Task: estimate the HSE06 result for a Si dangling bond (backed by three Si, a centre of the Pb family) near the interface of SiO2 on (001) silicon (0.9 Å into the Si from interface 1, total charge 0, reaction: Si-F + H2O → Si-OH + HF) (remark: one path at one site in one model; not checked against measurements).
Answer: energy of the transition state relative to the neutral passivated site alone and H2O in the gas 1.33 eV